DFT results

At the r2SCAN meta-GGA level, tetragonal scandium zirconium nitride (ScZrN$_{2}$) (P4/mmm) (spin-orbit: if heavy) shows a phonon-limited resistivity at 300 K along the best direction in r2SCAN, with any correction for spin-orbit coupling of 10.12 μΩ cm, a ratio of the highest to the lowest resistivity by direction in r2SCAN, with any correction for spin-orbit coupling of 1.09, a phonon-limited resistivity at 77 K by Ziman's formula in r2SCAN, with any correction for spin-orbit coupling of 0.56 μΩ cm, a rise of the phonon-limited resistivity with temperature at 300 K of 0.482 % per K, a Drude lifetime of the electrons at 300 K in r2SCAN, with any correction for spin-orbit coupling of 10.3 fs and a plasma energy in r2SCAN, with any correction for spin-orbit coupling of 6.65 eV.

At the r²SCAN+rVV10 with independent particles and HSE06's gap, at long wavelengths level, tetragonal sodium barium sulfide (Na$_{2}$BaS$_{4}$) (I4/mcm) shows a long-wave birefringence by independent particles of 0.195 and a long-wave refractive index by independent particles of 2.05.